First-principles data

When Hf2TiSiO8 (Cmm2, no. 35) is calculated with mBJ, the calculated min. direct gap is 3.251 eV.

When SrRh2B2N (I4/mmm) is calculated with HSE, the atomic volume is 12.4 A^3/atom.

When Ta2Nb2Pt (Cm, no. 8) is calculated with r²SCAN, the density of states within about 0.2 eV of the Fermi energy is 0.759 states/eV per atom.

We ran PET-OMat-S (machine-learned potential) on BaAu2Ga2 (I4/mmm, no. 139) and found that its Voigt–Reuss–Hill shear modulus is 15.88 GPa, its VRH Young's modulus is 43.52 GPa, its elastic stiffness constant C11 is 85.94 GPa, its elastic stiffness constant C12 is 44.22 GPa, its elastic stiffness constant C13 is 42.77 GPa and its elastic stiffness constant C33 is 72.97 GPa.

When Sc4In2N (I4/mmm, no. 139) is calculated with r2SCAN+rVV10, the atomic volume is 20.4 A^3/atom.

When Fe3AlSi2 (P4/mmm, no. 123) is calculated with PET-OMat-S (machine-learned potential), the atomic volume is 10.9 A^3/atom.

When Zr2CuPdAl2 (C2/m, no. 12) is calculated with SevenNet-0 (machine-learned potential), the Voigt–Reuss–Hill shear modulus is 29.19 GPa, the VRH Young's modulus is 81.26 GPa, the ν_H is 0.392, the longitudinal wave velocity of the polycrystalline aggregate is 4.971 km/s, the transverse wave speed c_T in a polycrystalline solid is 2.097 km/s and the Debye temperature Θ_D from the average sound velocity is 274.9 K.

We ran r2SCAN+rVV10 on Mo2TiSe6 (C2/m, no. 12) and found that its atomic volume is 21.3 A^3/atom.

We ran PET-MAD-S 1.6 (machine-learned potential) on CaMgGe (P4/nmm, no. 129) and found that its lowest Γ-point phonon frequency excluding acoustic modes (imaginary reported as negative) is 120.0 cm-1.

We ran GGA-PBEsol on Ra2AsI (R-3m, no. 166) and found that its atomic volume is 43.9 A^3/atom.

When V2WB6 (R-3m, no. 166) is calculated with rSCAN, the ΔE_f is -0.56 eV per atom.

We ran HSE on Ni6SnSb (P-6m2, no. 187) and found that its calculated band gap is 0.00 eV.